Calculated properties

Within BEEF-vdW, Sc4W3S (space group Cmmm) is found to have a V/N of 19.3 Å^3/atom.
Within r²SCAN, ZrVMoGa4 (space group #119) is found to have a V/N of 15.7 Å^3/atom.
Pt3Ni5 (space group #119) was studied in PET-OMat-S (machine-learned potential), where its elastic stiffness c44 equals 106.2 GPa, its ν (Hill average) equals 0.326, its vL (polycrystal) equals 4.719 km s⁻¹, its isotropic aggregate VS equals 2.397 km s⁻¹ and its Debye temperature from elastic constants equals 342.6 K.
Within HLE16, C9H5N (space group #2) (-0.75% (001) biaxial strain) (remark: doubtful) is found to have a hole effective mass (harmonic mean over directions) of 7.898 m0.
Mn2InAl (space group #123) was studied in HSE03, where its density of states N(E) averaged over approximately EF ± 0.2 eV equals 0.455 states/eV per atom and its spin polarisation near the Fermi level equals -57.37 %.
Pb4SSe2Te (space group #99) was studied in PBEsol, where its E_form equals -0.47 eV atom⁻¹.
Within HSE06, InNiF3 (space group #221) is found to have a V/N of 13.9 Å^3/atom.
Li2BaSiO4 (space group #121) (constrained to the Li2BaGeO4 lattice) was studied in MACE-MPA-0 (machine-learned potential), where its polycrystalline shear modulus in the Voigt-Reuss-Hill approximation equals 28.45 GPa, its Hill Young's modulus EH equals 73.96 GPa, its elastic stiffness c11 equals 103.8 GPa, its elastic stiffness c12 equals 57.01 GPa, its elastic stiffness c13 equals 37.95 GPa and its elastic stiffness c33 equals 87.26 GPa.
TiPd2In (space group #123) was studied in HSE06, where its elastic stiffness c13 equals 109.8 GPa, its elastic stiffness c33 equals 174.9 GPa, its elastic stiffness c44 equals 51.09 GPa and its ν (Hill average) equals 0.343.
Within vdW-DF2, BaSr3Au4Pb4 (space group #12) is found to have a density of states N(E) averaged over approximately EF ± 0.4 eV of 0.644 states/eV per atom.
YGaO3 (space group #221) was studied in PBEsol, where its bulk modulus B0 equals 201 GPa.
TlNbF8 (space group #38) was studied in HSE06, where its calculated electronic band gap equals 3.33 eV.
Mn2GeSe4 (space group #121) (-1.6% uniaxial strain parallel to [001]) was studied in r²SCAN (remark: doubtful: it relaxed to a cell whose proportions differ from the given one's by over 8%), where its hole effective mass (harmonic mean over directions) equals 1.814 m0, its maximum site-projected spin moment equals 4.354 μB, its orbital moment m_orb of the most strongly magnetic element equals 0.007 μB, its elastic strain energy equals 0.340 meV per atom and its σ (uniaxial, tension positive) equals -0.260 GPa.
Within HSE06, delafossite CuScO2 (space group #166) is found to have an elastic stiffness c33 of 385.0 GPa, an elastic stiffness c44 of 20.90 GPa, a ν (Hill average) of 0.346, a vL (polycrystal) of 6.845 km s⁻¹, an isotropic aggregate VS of 3.321 km s⁻¹ and a Debye temperature from elastic constants of 475.2 K.
Within PBEsol+DMFT, MgMnNi2N (space group #123) is found to have a max. long-lived d moment (PM state) of 2.831 μB and a maximum instantaneous local moment of a d shell of 3.125 μB.
WMoRuNi (space group Pmm2) was studied in vdW-DF-cx, where its density of states N(E) averaged over approximately EF ± 0.2 eV equals 0.963 states/eV per atom and its mean carrier speed at the Fermi energy equals 3.445 10⁵ m/s.
Within GAM, Al4NP2As (space group Pm) is found to have an E_form of 0.08 eV atom⁻¹.
TiMnFePt (space group #216) (+2.25% (001) biaxial strain) was studied in r²SCAN (remark: doubtful), where its mean biaxial stress (tension positive) equals 3.590 GPa.
Within r²SCAN, CoPd3Sn4 (space group #164) (constrained to the CoCu3Sn4 lattice) is found to have a bulk modulus B0 of 169 GPa.
Within r²SCAN, ReNiSn (space group #216) is found to have a Debye temperature from elastic constants of 291.9 K.
Within r²SCAN, WMoP2Sb2 (space group #8) (+2.4% (001) biaxial strain) is found to have a length of lattice vector a of 12.33 Å, a unit-cell edge length b of 3.364 Å, a c of 5.355 Å, a theoretical density of 8.750 g cm⁻³, an average nearest-neighbor distance of 2.522 Å and a d_min(W–first shell) of 2.508 Å.
Within PET-OMat-S (machine-learned potential), Fe2Co2Si (space group #166) (remark: without LO-TO splitting) is found to have a highest optical phonon frequency at Γ of 320 cm^-1.
ZnAlInS2Te2 (space group C2) was studied in r²SCAN, where its V/N equals 27.7 Å^3/atom.
Sc2GaAlN4 (space group #82) (+3% strain along [110], no Poisson relaxation) was studied in DSH, where its calculated Eg^dir equals 4.796 eV.
Ru3NiGa2 (space group #164) was studied in PET-OMat-S (machine-learned potential), where its E_form equals -0.11 eV atom⁻¹.
Within LDA, HfSnPt2Se8 (space group #10) (+0.75% (001) biaxial strain) (remark: doubtful: the gap is so narrow that the bands may be crossed or inverted) is found to have a calculated electronic band gap of 0.14 eV.
Within HSE12s, CsNa2As (space group #160) is found to have a calculated electronic band gap of 0.44 eV.
UAs2O6 (space group #164) was studied in MS0 (remark: doubtful), where its electron band mass equals 3.39 m0.
Ni6ZnIn (space group P-6m2) (spins ferromagnetic) was studied in PBEsol, where its magnetic moment equals 0.21 μ_B/atom.
Within PBEsol, Ru2CoNiAl4 (space group #99) is found to have a V/N of 12.4 Å^3/atom.
MnPt2 (space group #62) was studied in PBEsol, where its V/N equals 14.3 Å^3/atom.
InGaB2As4 (space group Cm) (at 10 GPa) was studied in PET-MAD-S 1.6 (machine-learned potential), where its V/N equals 17.2 Å^3/atom.